K2CdBr2Cl2 in C2/m, -2.25% biaxial strain in the (001) plane
functional: hybrid DFT (HSE06)
largest Br–ligand distance in the first coordination shell: 2.842 Å
εzz (z normal to the (001) plane): 2.145 %

Ba3SrHf2Se4S4 in P1
functional: DFT (LDA)
remark: doubtful: it includes the strain energy of another functional's geometry
E_mix (ref. Ba3SrHf2S8 and Ba3SrHf2Se8, both C2): -5.807 meV atom⁻¹

thallium hexafluorophosphate in R-3
functional: DFT (LDA)
remark: doubtful: it includes the strain energy of another functional's geometry
formation energy from the elements: -2.68 eV per atom

indium rhodium nickel carbide (InRh2NiC) in P4/mmm
functional: HISS
lowest Γ-point phonon frequency excluding acoustic modes (imaginary reported as negative): 125.3 cm-1

In2Al2PAs3 in P3m1, (10-10)-plane biaxial strain: -2.4%
functional: DFT-PBEsol
cell volume per atom: 24.0 Å³ per atom

Ta2WGeSi5 in C2
functional: PET-OMat-S (machine-learned potential)
formation energy from the elements: -0.34 eV per atom

Ba3SrGe2S8 in Pm, using the Ba3SrGe2Se8 cell parameters
functional: DFT (r2SCAN)
lowest Γ-point phonon frequency excluding acoustic modes (imaginary reported as negative): -52.24 cm-1
relative permittivity εr (electronic contribution, averaged over directions): 4.160
orientationally averaged refractive index in the long-wavelength limit: 2.040

B3PAsSb in Cm, uniaxial [100] strain of -1.6%
functional: PET-OMAD-S (machine-learned potential)
E_strain: 3.035 meV atom⁻¹
σ_uniaxial (tensile > 0): -4.357 GPa

MgZrIrIn intermetallic in F-43m, (001)-plane biaxial strain: -1.5%
functional: DFT-PBEsol
cell volume per atom: 17.5 Å³ per atom

InAl2N3 in P3m1, +3% uniaxial strain along [0001]
functional: DFT-PBEsol
cell volume per atom: 12.3 Å³ per atom

GeSiO4 in P2/c
functional: DFT (r2SCAN)
bulk modulus B0: 294 GPa

AlInGaAsP2 in C222_1
functional: hybrid DFT (HSE06)
cell volume per atom: 22.9 Å³ per atom

Ir3Au intermetallic in R-3m
functional: DFT (r2SCAN)
lowest Γ-point phonon frequency excluding acoustic modes (imaginary reported as negative): 58.23 cm-1

TiNi4Cu intermetallic in F-43m
functional: DFT-PBEsol
cell volume per atom: 11.5 Å³ per atom

rubidium strontium osmium oxide (Rb2SrOsO6) in Fm-3m
functional: DFT-PBEsol
Poisson's ratio (Hill): 0.283
polycrystalline longitudinal sound velocity: 4.846 km s⁻¹
transverse elastic wave velocity in the polycrystal: 2.665 km s⁻¹
elastic Debye temperature θD: 350.9 K

molybdenum platinum germanide (MoPtGe) in P2_1/m
functional: DFT-PBEsol
remark: without LO-TO splitting
highest-frequency Γ mode without LO–TO splitting: 256 cm-1